DFT results

| crystal | space group | case | functional | result |
|---|---|---|---|---|
| MnFeBr<sub>4</sub> | - | nanosheet, uniaxially strained in-plane by +4%, normal to a shortest lattice vector | LDA | density of states at the Fermi level 1.135 states/eV per atom; spin polarisation near the Fermi level -100 %; largest spin moment on one atom 4.333 μB |
| KSb<sub>2</sub>NbO<sub>6</sub> | P4mm, tetragonal | - | GW (G₀W₀@PBE) | theoretical band gap 1.5 eV |